| Formula | Space group | Case | Functional | Remark | Result |
|---|---|---|---|---|---|
| phosphosilicate glass with one P to eight Si (modelled as Si32P4O74) | - | reaction P=O + HCl → P(Cl)-OH of one molecule with one P=O bond, at one 1.45 Å bond picked for a low transition state and for a low product, with the attacked P bonded to 4 O, and the double bond's O to 1 P, in the product | r2SCAN+rVV10 | the glass is a bond-switching model | Bader charge of the attacked P 3.60 e; Bader charge of the double bond's O -1.41 e; Bader charge of the molecule's Cl -0.60 e; Bader charge of the transferred H 0.68 e |
| reaction Si2H6* → SiH3SiH2* + H* on Si-terminated tetragonal MoSi2(112) precovered with 3.6 (Cp) per nm² | - | 1.65 nm² surface supercell | harmonic transition-state theory on rev-vdW-DF2 | this method missed its lab check on clean surfaces' barriers; the layer rearranges into a higher form than its reference, and a lower one may exist; the search may have missed a lower arrangement of the layer | log10 of the forward rate constant in s⁻¹ (200 °C) -0.1; log10 of the forward rate constant in s⁻¹ (300 °C) 1.9; log10 of the forward rate constant in s⁻¹ (400 °C) 3.3; log10 of the backward rate constant in s⁻¹ (300 °C, per site at unit coverages) 4.4; log10 of the reaction probability per collision from the gas (300 °C, if the layer doesn't block it) -10.8 |
| the reaction SiH3SiH2* → SiH3* + SiH2* on Ru/Si-terminated CsCl-type RuSi(110) precovered with 8.2 Si per nm² | - | 0.97 nm² cell | r2SCAN+rVV10//rev-vdW-DF2 | the same calculation in rev-vdW-DF2 missed its lab check on clean surfaces' barriers; a pose with a barely broken bond is lower; an adsorbed state may be short-lived | reverse activation barrier from the separately adsorbed products 1.24 eV |
| HBr/α-MoO3(010) adsorption system (5.4 molecules nm⁻², initially clean surface) | - | reaction HBr(g) → HBr(surface, split or whole), surface unit cell of 1.29 nm² | HSE06//r2SCAN+rVV10 | not checked against measurements; a rebuilt layer, which a real surface needn't reach; the slab may be too thin | mean reaction energy (from zero up to this coverage) -0.27 eV; mean reaction energy (from 3.1 per nm² up to this coverage) -0.31 eV |
| TaC | Fm-3m | dissolved Ga, rich limits set by the pure elements or spontaneous vacancies, ignoring other compounds | optB86b-vdW on r2SCAN geometries | the same calculation in r2SCAN missed its lab check | equilibrium activation energy of diffusion by C vacancies, from its most stable site (Ta-rich) 4.05 eV; equilibrium activation energy of diffusion by C vacancies, from its most stable site (C-rich) 5.84 eV |
| hcp-Ru STGB (11-24)[1-100] with Cr solute | - | solute coverage of one atom per 0.65 nm² | DFT-r2SCAN | this method missed its lab check | segregation energy from a substitutional site in bulk Ru (negative if bound) (most stable site) -0.32 eV |
| cubic indium(III) oxide | - | gallium incorporated on the indium sublattice adjacent to silicon incorporated on the indium sublattice, lowest-energy configuration for each charge state | DFT-HSE06 | not checked against measurements | change in formation energy at a hydrostatic volume change of -1.5% (charge +1, Fermi level at the valence band top) -278 meV; change in formation energy at a hydrostatic volume change of +1.5% (charge +1, Fermi level at the valence band top) 258 meV; change in formation energy at -2% biaxial strain in the (001) plane in the most favourable orientation (charge +1, Fermi level at the valence band top) -468 meV; change in formation energy at +2% biaxial strain in the (001) plane in the most favourable orientation (charge +1, Fermi level at the valence band top) 199 meV; change in formation energy at -1% strain under uniaxial stress along [110] in the most favourable orientation (charge +1, Fermi level at the valence band top) -106 meV; change in formation energy at +1% strain under uniaxial stress along [110] in the most favourable orientation (charge +1, Fermi level at the valence band top) -35 meV |
| amorphous indium gallium oxide with an atomic In:Ga ratio of 1:5 | - | O atom (bonded to 1 In and 2 Ga at 1.86 to 2.13 Å), pristine, quenched model 8 | HSE06 on r2SCAN geometries | such values missed their lab check; a learned potential made the glass | quadrupole coupling C_Q of ¹⁷O 3.95 MHz |